First-principles data

Q: What does r2SCAN give for SrAg5Zn2 (Immm)?
A: The field gradient Vzz (Sr) is -3.96 ×10²¹ V/m², the field gradient's asymmetry (Sr) is 0.33, the quadrupole coupling size (Sr) is 29.2 MHz, the highest NQR line (Sr) is 4.82 MHz, the field gradient Vzz (Zn) is 2.57 ×10²¹ V/m² and the field gradient's asymmetry (Zn) is 0.70.

Task: estimate the r2SCAN result for Ag₂Pt₃O₈ (C2/m, monoclinic).
Answer: plasma frequency 0.71 eV, rms Fermi velocity 1.26 ×10⁵ m/s, resistivity times mean free path 140 ×10⁻¹⁶ Ω m², lowest plasma frequency 0.50 eV, highest plasma frequency 0.83 eV and resistivity times mean free path along best axis 99.6 ×10⁻¹⁶ Ω m²